According to transition-state theory on r2SCAN-D4//PBE0-D3(BJ), the gas-phase reaction Be(NEtMe)2 → BeH(NEtMe) + MeN=CHMe (remark: not checked against measurements; the saddle lies below the separated products) has a decadic logarithm of k∞ in s⁻¹ at a temperature of 200 °C of -3.1, a decadic logarithm of k∞ in s⁻¹ at a temperature of 300 °C of -0.2 and a decadic logarithm of k∞ in s⁻¹ at a temperature of 400 °C of 1.8.
At the transition-state theory on PBE0-D3(BJ) level, the gas-phase reaction Ca(OEt)2 → Ca(OH)(OEt) + C2H4 (remark: not checked against measurements) shows a decadic logarithm of k∞ in s⁻¹ at a temperature of 200 °C of -15.3, a decadic logarithm of k∞ in s⁻¹ at a temperature of 300 °C of -10.3 and a decadic logarithm of k∞ in s⁻¹ at a temperature of 400 °C of -6.8.
At the transition-state theory on ωB97M-V//PBE0-D3(BJ) level, the gas-phase reaction Si(NMe2)3(NEtMe) → Si(NHMe)(NMe2)3 + C2H4 (remark: not checked against measurements) shows a decadic logarithm of k∞ in s⁻¹ at a temperature of 200 °C of -18.6, a decadic logarithm of k∞ in s⁻¹ at a temperature of 300 °C of -13.0 and a decadic logarithm of k∞ in s⁻¹ at a temperature of 400 °C of -9.1.
At the transition-state theory on r2SCAN-D4//PBE0-D3(BJ) level, the gas-phase reaction Ge(NiPr2)4 → Ge(NHiPr)(NiPr2)3 + propene (remark: not checked against measurements) shows a decadic logarithm of k∞ in s⁻¹ at a temperature of 200 °C of -15.2, a decadic logarithm of k∞ in s⁻¹ at a temperature of 300 °C of -10.3 and a decadic logarithm of k∞ in s⁻¹ at a temperature of 400 °C of -6.8.
At the transition-state theory on PBE0-D3(BJ) level, the gas-phase reaction SiH3(NEt2) → SiH4 + EtN=CHMe (remark: not checked against measurements) shows a decadic logarithm of k∞ in s⁻¹ at a temperature of 200 °C of -18.7, a decadic logarithm of k∞ in s⁻¹ at a temperature of 300 °C of -13.1 and a decadic logarithm of k∞ in s⁻¹ at a temperature of 400 °C of -9.1.
According to transition-state theory on PBE0-D3(BJ), the gas-phase reaction AsH2(SH) → AsH + H2S (remark: not checked against measurements; the products need a change of spin) has a decadic logarithm of k∞ in s⁻¹ at a temperature of 200 °C of -8.2, a decadic logarithm of k∞ in s⁻¹ at a temperature of 300 °C of -4.4 and a decadic logarithm of k∞ in s⁻¹ at a temperature of 400 °C of -1.7.
According to transition-state theory on ωB97M(2)//PBE0-D3(BJ), the gas-phase reaction Ti(iPr)(OMe)3 → TiH(OMe)3 + propene (remark: not checked against measurements) has a decadic logarithm of k∞ in s⁻¹ at a temperature of 200 °C of -4.0, a decadic logarithm of k∞ in s⁻¹ at a temperature of 300 °C of -1.1 and a decadic logarithm of k∞ in s⁻¹ at a temperature of 400 °C of 1.1.
At the transition-state theory on ωB97M(2)//PBE0-D3(BJ) level, the gas-phase reaction Ti(C5Me5)Et3 → Ti(C5Me5)HEt2 + C2H4 (remark: not checked against measurements) shows a decadic logarithm of k∞ in s⁻¹ at a temperature of 200 °C of -2.0, a decadic logarithm of k∞ in s⁻¹ at a temperature of 300 °C of 0.7 and a decadic logarithm of k∞ in s⁻¹ at a temperature of 400 °C of 2.5.